DFT results

* GaInCu2O4 (No. 164), -1.2% uniaxial strain along [1-100]: PBEsol (remark: doubtful) hole mass (harmonic mean over directions) 2.901 m_e
* PbZrBa2O6 (No. 225), +2% biaxial strain in the (111) plane, other dimensions held: PBEsol lowest optical phonon at the zone centre (negative if imaginary) -97.28 cm⁻¹, mean electronic relative permittivity 5.353, long-wavelength refractive index (mean over directions) 2.314